DFT results

MnAl6 in Cmcm, In substituting for Al (site 1 of 3), 1 in 24 by HSE06 → density of states within about 0.4 eV of the Fermi level 0.220 states/eV per atom
LuWO4 in C2/c by HSE06 → density of states within about 0.4 eV of the Fermi level 0.192 states/eV per atom
La2MnPt3As4 in P-4m2, neutral As-site vacancy (site 3 of 3), 30-atom simulation cell by HSE06 (remark: not the ground state) → density of states within about 0.4 eV of the Fermi level 0.277 states/eV per atom, spin polarisation near the Fermi level -1.55 %, net spin moment of the cell 13.99 μB, largest spin moment on one atom 4.410 μB
Fe3SnC in Pm-3m, As substituting for Sn, 1 in 8 by SCAN+rVV10 → density of states within about 0.4 eV of the Fermi level 0.756 states/eV per atom
Ta2MnSe4 in P-1, Mo incorporated on the Mn sublattice, 1 out of 4 by r2SCAN → density of states within about 0.4 eV of the Fermi level 0.314 states/eV per atom, spin polarisation near the Fermi level -5.48 %, net spin moment of the cell 2.217 μB, largest spin moment on one atom 4.351 μB
TaMoIr2 in P4/mmm by LDA → density of states within about 0.4 eV of the Fermi level 0.780 states/eV per atom
Sr2Ta5O9 in P4/mmm, neutral O-site vacancy (site 1 of 4), 32-atom simulation cell by PBEsol → density of states within about 0.4 eV of the Fermi level 0.289 states/eV per atom
Zr5Ga4 in P63/mcm by TM → density of states within about 0.4 eV of the Fermi level 0.898 states/eV per atom